According to DFT-HSE06, scandium replacing hafnium complexed with tin replacing hafnium in monoclinic hafnium dioxide (space group P2<sub>1</sub>/c) (charge 0, spin 1/2, about C1 symmetry, nucleus: O with 2 Hf at 2.14 to 2.23 Å and 1 Sc at 2.19 Å, with the most spin) has a p-orbital spin population in the atom's PAW sphere of 0.658 electrons.